Calculated properties

Crystal & Space group & Case & Method & d$_{min}$(Ti–N) at peak stress (neighbor pairs of the unstrained lattice) [Å] & d$_{max}$(Ti–N) at peak stress over pairs that are neighbors at zero strain [Å] \\
\hline
dititanium nitride & P4$_2$/mnm & anti-rutile-type structure, in shear on (010) along [001], other stresses relaxed & r²SCAN & 1.99 & 2.17 \\